Simulation summary

- intermetallic CoPtAl$_{2}$ (No. 4), +0.75% uniaxial strain along [100]: DFT-PBEsol average DOS within approximately ±0.2 eV of the Fermi level 0.655 states/eV per atom, spin polarisation near the Fermi level -18.96 %, maximum atom-resolved spin moment 0.581 μB, strain energy E$_{s}$ 0.447 meV per atom, uniaxial stress (tension positive) 1.497 GPa
- Ag5Au3 (P2/m): EAM (force field) (remark: without LO-TO splitting) highest optical phonon frequency at Γ 167 1/cm